the aqueous cleavage of the Zn-O bond of Zn(OH)(H2O)2-OIn(OH)2(H2O) (a cluster model of an oxide of In, Ga, Zn or Sn, such as IGZO or ITO) by acid hydrolysis with H3O⁺ (3 further explicit waters, etchant at 1 mol/L, hydrolysis) was studied in LC-ωPBE-D3(BJ)/SMD//B3LYP-D4 (remark: this method missed its lab check; includes the metal's uptake of water; the metal may hold too few waters; forms with a further bridge, which can be much lower, were left out), where its Gibbs energy of the transition state relative to the separated reactants (Zn-O breaks, 25 °C) equals -19.5 kJ/mol and its Gibbs energy of the product complex relative to the separated reactants (25 °C) equals -28.4 kJ/mol.